Simulation summary

Q: What does r2SCAN+rVV10 give for LaC in C2/m?
A: The formation enthalpy is -0.28 eV atom⁻¹.

Q: What does DFT (r2SCAN) give for a chemically disordered alloy of CaAl₂.₅Ga₁.₅O₇ in C2/c?
A: The formation enthalpy is -2.93 eV atom⁻¹.

Task: estimate the r2SCAN+rVV10 result for C₁₀H₈CoN₆O₄S₂ in P1̄.
Answer: formation enthalpy -0.01 eV atom⁻¹

Q: What does DFT (r2SCAN) give for Sr3BiO6 in R-3?
A: The formation enthalpy is -2.18 eV atom⁻¹.

Q: What does r2SCAN+rVV10 give for a chemically disordered alloy of Mo₀.₇₅Nb₀.₂₅Se₂ in P6₃/mmc?
A: The formation enthalpy is -0.81 eV atom⁻¹.

Task: estimate the DFT (r2SCAN) result for Pt₃Li₂B in P4₃32.
Answer: formation enthalpy -0.60 eV atom⁻¹

Task: estimate the r2SCAN+rVV10 result for a chemically disordered alloy of AgGa(Te₀.₃₇₅S₀.₆₂₅)₂ in I4̄2d.
Answer: formation enthalpy -0.47 eV atom⁻¹

Q: What does DFT (r2SCAN) give for a chemically disordered alloy of Ca₃Ge₀.₇₆₂Pb₀.₂₃₈O in Pm3̄m?
A: The formation enthalpy is -1.74 eV atom⁻¹.

Task: estimate the DFT (r2SCAN) result for Nb₂ZrC₂ in Immm.
Answer: formation enthalpy -0.74 eV atom⁻¹

Task: estimate the r2SCAN+rVV10 result for SnTl₃Cl₇ in Cm.
Answer: formation enthalpy -1.21 eV atom⁻¹

Task: estimate the DFT (r2SCAN) result for a chemically disordered alloy of Ba₅Nb₀.₅Ta₃.₅O₁₅ in P3̄m1.
Answer: formation enthalpy -3.30 eV atom⁻¹

Q: What does DFT (r2SCAN) give for a chemically disordered alloy of AgGa₀.₂₃₃In₀.₇₆₇O₂ in R3̄m?
A: The formation enthalpy is -1.27 eV atom⁻¹.